DFT results

Task: estimate the PBEsol on HSE06 geometries result for F_O-Mg_In in bixbyite In2O3 (space group Ia-3, no. 206) (charge +1, spin 1/2, on the In site with 6 O at a mean 2.18 Å, about C1 symmetry, nucleus: In with 6 O at 2.12 to 2.29 Å, 2.29 Å from the atom with the most spin).
Answer: C_Q(¹¹⁵In) 144 MHz and Voronoi spin population of the atom -0.004 electrons

Q: What does DD-PBE0 on HSE06 geometries give for V_O-V_Zn in InGaZnO4 (space group P2/m, no. 10) (Ga and Zn ordered in rows, charge +1, spin 1/2, on the O site with 2 Ga and 2 Zn at a mean 1.99 Å, about C1 symmetry, nucleus: In with 6 O at 2.13 to 2.23 Å, 2.22 Å from the atom with the most spin)?
A: The C_Q(¹¹⁵In) is 191 MHz and the Voronoi spin population of the atom is -0.006 electrons.